With ωB97X-D3(BJ), we obtain for gaseous ZrH3(SH) (name: trihydrido(sulfanyl)zirconium) a centre-to-ligand Zr–H distance of 1.845 Å, an interatomic distance d(Zr-S) of 2.394 Å, a smallest angle subtended at zirconium by two bonded hydrogen atoms of 109 °, a largest ∠H–Zr–H of 111 °, a narrowest H–Zr–S angle of 107 ° and a ∠(H–Zr–S)_max of 109 °. With ωB97X-D3(BJ), we obtain for gaseous ZrH2F (name: fluorodihydridozirconium) a centre-to-ligand Zr–H distance of 1.873 Å, an interatomic distance d(Zr-F) of 1.897 Å, an angle between the Zr–F and Zr–H bonds of 117 ° and a θ_H-Zr-H of 118 °.